HSE06 run on interstitial H atom near the interface of a HfO₂ layer on Ge(001), 3.8 Å into the amorphous HfO2 from interface 1, the upper (001) face of Ge against HfO2, bonded to 1 O at charge +1, bonded to 3 Hf at charge -1 (remark: one site in one model; its rebonding leaves an atom further out short of a bond) finished: net spin moment (charge state 0) = 1 μB, length of the H atom's shortest bond, to Hf (charge state 0) = 2.127 Å, intrinsic atomic orbital (IAO) charge of the H atom (charge state 0) = -0.32 e, largest Hirshfeld spin of one atom, on Ge (charge state 0) = 0.41 μB
r2SCAN+rVV10 run on otherwise H-covered AlN(0001) surface, reaction SiH2Cl2(g) + NH2* → NH(SiH2Cl)* + HCl(g) (exchange with a surface group; the molecule's Si atom gives one of its own H atoms to the leaving group, and takes the surface's) at a surface Al atom, H on three top atoms in four, a neighbouring Al bears H, 1.00 nm² cell (remark: not checked against measurements; the surface rearranged as it relaxed) finished: reaction energy (from the separated reactants to the separated products) = -0.11 eV
DD-RSH-CAM run on ordered Mg₀.₅Zn₀.₅Se (P-4m2), As_Mg, an ordered alloy finished: transition level above valence band (0/-1) = 2.89 eV, transition level below conduction band (0/-1) = 0.86 eV
DD-r2SCAN run on diamond cubic Si (Fd-3m), Pt on Si's site next to Se on Si's site, net spin 0 μB at charge +2 and 1 μB at charge +1 (remark: such barriers missed their lab check, and real ones can be far lower) finished: Marcus capture barrier (electron capture at charge +2) = 1.16 eV, classical capture barrier from the configuration-coordinate curves (hole capture at charge +1) = 0.04 eV, Marcus capture barrier (hole capture at charge +1) = 0.04 eV
r2SCAN+rVV10 run on F₂ on amorphous HfO₂ (6.7 F per nm²), coverage 0.84 per nm², reacted: split into 2 × F (on Hf), 1 F-F bond opened (remark: not checked against measurements; one small patch, and a learned potential made the glass; the surface is metastable, as it has a lower form; other products may be lower) finished: reactive adsorption energy from the gas (negative if exothermic) = -4.02 eV
LAK on r2SCAN geometries run on amorphous indium gallium oxide with an atomic In:Ga ratio of 1:5, O atom (bonded to 1 In and 3 Ga; 3.10 Å from the defect) at an O vacancy (charge +2; the missing O was bonded to 3 Ga; nearest metals Ga at 2.0 Å, Ga at 2.0 Å, Ga at 2.3 Å, Ga at 2.8 Å and Ga at 3.0 Å) (remark: such values missed their lab check; a learned potential made the glass) finished: quadrupole coupling C_Q of ¹⁷O = -2.79 MHz
rev-vdW-DF2 run on bare Ir(111), band of the symmetric C-H stretch of CH2 bonded to C and Ir (mixed with the antisymmetric C-H stretch of CH3 bonded to C; one mode per cell) at the reacting site before the step ZnEt* → Zn* + Et* (earlier: ZnEt2 dissociates at its bond to Et), 1.0 nm² cell (remark: not checked against measurements) finished: infrared intensity (per cell, field normal to the surface) = 3.2 km/mol
r²SCAN run on amorphous indium zinc oxide with an atomic In:Zn ratio of 1:2, O atom (bonded to 4 Zn; to 1 In and 4 Zn without the defect; 2.50 Å from the defect) at an O vacancy (charge +2; the missing O was bonded to 3 Zn; nearest metals Zn at 2.1 Å, Zn at 2.2 Å, Zn at 2.8 Å, Zn at 2.8 Å and Zn at 3.2 Å) (remark: such values missed their lab check; a learned potential made the glass) finished: quadrupole coupling C_Q of ¹⁷O = -1.78 MHz, field-gradient asymmetry η = 0.61